First-principles data

compound	symmetry	method	ΔE_f [eV/atom]
filled skutterudite CeFe4P12	Im-3, No. 204	DFT-r2SCAN	-0.60
Cs1 Hf1 O3 Tl1	Ama2, No. 40	DFT-HSE06	-2.21